Na₂LiSbO₄ (space group P-6m2), biaxial ε_∥ = -0.5%, (0001) plane / PBEsol / strain energy: 0.472 meV per atom / avg. in-plane stress (+ = tension): -0.963 GPa
GeSi₂O₆ (space group C2), biaxial ε_∥ = +0.5%, (001) plane / r2SCAN / strain energy: 0.017 meV per atom / avg. in-plane stress (+ = tension): 0.445 GPa
6H-zinc sulfide, biaxial ε_∥ = -0.8%, (0001) plane / PET-OMat-S (machine-learned potential) / strain energy: 1.228 meV per atom / avg. in-plane stress (+ = tension): -1.224 GPa
HfCrFe₂ (space group P4/mmm), under uniaxial strain of -2.4% in the [001] direction / PET-MAD-S 1.6 (machine-learned potential) / strain energy: 6.743 meV per atom / uniaxial stress σ (positive in tension): -6.641 GPa
sinoite (disilicon dinitride oxide), uniaxial ε_[001] = +2%, ε_⊥ = 0 / PBEsol / strain energy: 4.417 meV per atom / uniaxial stress σ (positive in tension): 6.166 GPa
LiC12 (space group P6/mmm), +2.4% uniaxial strain along [1-100] / vdW-DF-C09 (remark: doubtful: it includes the strain energy of another functional's geometry) / strain energy: -1.179 meV per atom
ordered Sn₀.₀₆₂₅Si₀.₄₃₇₅Ge₀.₅ (space group Cm), (100) in-plane biaxial strain of +2.4%, no out-of-plane cell relaxation / MACE-MPA-0 (machine-learned potential) / strain energy: 12.64 meV per atom / avg. in-plane stress (+ = tension): 3.499 GPa
MgCo₆Si₄Ge₂ (space group P3m1), biaxial ε_∥ = -1%, (0001) plane / SevenNet-l3i5 (machine-learned potential) / strain energy: 2.568 meV per atom / avg. in-plane stress (+ = tension): -3.388 GPa
ordered Mg₀.₅Zn₀.₅O (space group P3m1), biaxial ε_∥ = -1.5%, (11-20) plane / rigid-ion Morse (force field) / strain energy: 1.979 meV per atom / avg. in-plane stress (+ = tension): -1.683 GPa
AgAl₃ (space group C2/m), biaxial ε_∥ = +0.8%, (001) plane / SevenNet-l3i5 (machine-learned potential) / strain energy: 0.344 meV per atom / avg. in-plane stress (+ = tension): 0.392 GPa
Rb4FeSbCl12 (space group P4/mmm), -1% biaxial strain in the (001) plane / MACE-MPA-0 (machine-learned potential) / strain energy: 1.071 meV per atom / avg. in-plane stress (+ = tension): -0.083 GPa
Ti2IrNiSi2 (space group P21/m), -0.75% uniaxial strain along [001] / r2SCAN / strain energy: 0.701 meV per atom / uniaxial stress σ (positive in tension): -1.887 GPa
GeSc2Se2Te2 (space group I-4m2), -2% biaxial strain in the (001) plane / PET-OMat-S (machine-learned potential) / strain energy: 9.839 meV per atom / avg. in-plane stress (+ = tension): -3.152 GPa
tetragonal CsAuI3 (space group I4/mmm), -1.2% biaxial strain in the (100) plane / MACE-MPA-0+D3(BJ) (machine-learned potential) / strain energy: 0.850 meV per atom / avg. in-plane stress (+ = tension): -0.281 GPa
epsilon-Cu3Sn (space group Pmmn), -0.75% biaxial strain in the (001) plane / PET-OMAD-S (machine-learned potential) / strain energy: 0.768 meV per atom / avg. in-plane stress (+ = tension): -1.226 GPa
Ba2OI2 (space group Ibam), -1.5% biaxial strain in the (001) plane / PBE / strain energy: 2.651 meV per atom / avg. in-plane stress (+ = tension): -0.719 GPa